DFT results

| Crystal | Space group | Theory | Remark | Volume per atom [Å3/atom] |
|---|---|---|---|---|
| KLiCdTe₂ (potassium lithium cadmium telluride) | I-4m2 | PET-OMAD-S (machine-learned potential) | - | 30.1 |
| intermetallic Mo₂Rh₃Ni | P-6m2 | r²SCAN | doubtful | 13.9 |